Calculated properties

| Formula | System | Method | Remark | Smallest bond length between N of the adsorbate and Ir of the surface [Å] | Longest N-H bond length in the adsorbate [Å] |
|---|---|---|---|---|---|
| NH₃ adsorbed on the Ir(111) surface with 3.1 preadsorbed acetylacetonate ligands per nm² | 1.61 nm² cell, acac: acetylacetonate | rev-vdW-DF2 | the layer rearranges into a higher form than its reference, and a lower one may exist; the layer has a lower arrangement that the search missed; the search may have missed a lower arrangement of the layer | 2.13 | 1.04 |